Computed values

## monoclinic HfO2 (P21/c), La on Hf's site next to Zr on Hf's site, charge +2, spin 3/2, about C1 symmetry, nucleus: Zr with 7 O at 2.05 to 2.19 Å, part of the defect, 7.86 Å from the atom with the most spin
DFT-HSE06 results
remark: the isotropic part is numerically unsure by about 3 MHz; the isotropic part lacks core polarization
⁹¹Zr principal hyperfine coupling constant of smallest magnitude: 4.11 MHz
intermediate-magnitude principal value of the ⁹¹Zr hyperfine tensor: 4.80 MHz
zirconium-91 principal hyperfine coupling (largest in magnitude): 4.87 MHz

## hafnium zirconate (Pc, #7), Ga–W complex (GaHf–WHf), polar orthorhombic phase, Hf and Zr in alternate (001) planes, charge -2, spin 3/2, about C1 symmetry, nucleus: Zr with 7 O at 2.04 to 2.25 Å, 3.43 Å from the atom with the most spin
DFT-HSE06 results
remark: hardly checked against measurements for such a metal; the isotropic part is numerically unsure by about 3 MHz; the isotropic part lacks core polarization
⁹¹Zr principal hyperfine coupling constant of smallest magnitude: -4.86 MHz
intermediate-magnitude principal value of the ⁹¹Zr hyperfine tensor: -5.48 MHz
zirconium-91 principal hyperfine coupling (largest in magnitude): -5.89 MHz

## monoclinic zirconium(IV) oxide, Si–H complex ($\mathrm{Si_{Zr}}$–$\mathrm{H_{i}}$), charge 0, spin 1/2, about C1 symmetry, nucleus: Zr with 7 O at 2.04 to 2.27 Å, 3.37 Å from the atom with the most spin
DFT-HSE06 results
remark: this charge is never the stable one; the isotropic part is numerically unsure by about 3 MHz; the isotropic part lacks core polarization
⁹¹Zr principal hyperfine coupling constant of smallest magnitude: -5.75 MHz
intermediate-magnitude principal value of the ⁹¹Zr hyperfine tensor: -6.04 MHz
zirconium-91 principal hyperfine coupling (largest in magnitude): -9.25 MHz